Simulation summary

When a sheet of WMoS2Se2 (+2.25% biaxial strain in its plane) is calculated with SevenNet-l3i5+D3(BJ) (machine-learned potential), the strain-induced change in total energy is 12.90 meV per atom and the avg. in-plane σ_2D (tension > 0) is 2.941 N/m.
When MnFeB8 (space group P2/m) (-3% uniaxial strain along [001], other dimensions held) is calculated with PET-OMat-S (machine-learned potential), the strain-induced change in total energy is 17.08 meV per atom and the uniaxial normal stress (compression negative) is -26.37 GPa.